Computed values

SnGe2Se2Te (Cmc21), (010) surface, 9.1 Å film / N12-SX / calculated lowest direct bandgap: 1.198 eV
HgPb<sub>2</sub>O<sub>2</sub>Cl<sub>2</sub> (C2/m, #12) / TASK / calculated lowest direct bandgap: 4.012 eV